DFT results

Li2TlAlS4 [I-42m] was studied in PET-OMAD, Reuss's bound at 300 K (on a structure that the potential relaxed and DFT didn't), where its MLFF Reuss bound on the bulk modulus at T = 300 K equals 41 GPa.

Within PET-OMat, Reuss's bound at 300 K (on a structure that the potential relaxed and DFT didn't), MgNi4O5 [I4/m] is found to have a MLFF Reuss bound on the bulk modulus at T = 300 K of 177 GPa.

CaSnN2 [Pna21] was studied in a learned potential, Reuss's bound at 300 K, on a structure that the potential relaxed and DFT didn't, where its MLFF Reuss bound on the bulk modulus at T = 300 K equals 85.2 GPa.

Within a learned potential, Reuss's bound at 300 K, on a structure that the potential relaxed and DFT didn't, Li4MgRh6Sb6 [Im-3m] is found to have a MLFF Reuss bound on the bulk modulus at T = 300 K of 82.6 GPa.